Calculated properties

1. alpha-GaN, Ga-site vacancy next to substitutional Si on the Ga site (V$_{Ga}$–Si$_{Ga}$), charge -2, C1 symmetry, local vibrational mode: the 6th highest of 6 found about its light atoms, in a phonon gap: r2SCAN (remark: its lab check passed, but had no case like this; the defect has a further local mode, which wasn't calculated) ²⁸Si→³⁰Si isotope shift of the harmonic frequency for the defect's Si atom -6.2 1/cm